First-principles data

At the DFT-PBEsol level, the Au_Pd defect (next to 10 Pd and 2 V) in tetragonal VPd8 in I4/mmm (1 in 24) shows a substitution energy of 0.08 eV.
According to DFT-HSE06, the (10-10) surface of Mg5Bi in R32 (4.8 Å film) has a WF of 3.56 eV.
According to SOGGA, the (010) surface plane of orthorhombic Ti6WIr5 in Cmmm (19.3 Å film) (remark: doubtful: it includes the strain energy of another functional's geometry) has a surface energy γ of 2.39 J/m².
At the DFT-r2SCAN level, rhombohedral Nb2CrFe3 in R-3m shows a density of states N(E) averaged over approximately EF ± 0.4 eV of 1.262 states/eV per atom.